First-principles data

| crystal | symmetry | system | functional | remark | result |
|---|---|---|---|---|---|
| Fe5In | P-3m1 | - | PET-OMat-S (machine-learned potential) | - | wavenumber of the lowest-lying optical phonon at the Brillouin zone centre (negative if imaginary) 132.0 cm⁻¹ |
| Zr6ZnBi2 | P-62m | - | PET-MAD-S 1.6 (machine-learned potential) | - | ΔHf -0.40 eV/atom |
| TiFeCoGa | F-43m | - | PBEsol | - | c44 133.7 GPa; νH 0.258; longitudinal wave velocity of the polycrystalline aggregate 6.817 km s⁻¹; vt (polycrystal) 3.892 km s⁻¹; Debye temperature from elastic constants 566.3 K |
| GeH3Cl | Cmc21 | +2% biaxial strain in the (001) plane, other dimensions held | r²SCAN+D3(BJ) | doubtful | hole effective mass (harmonic mean over directions) 1.496 m0 |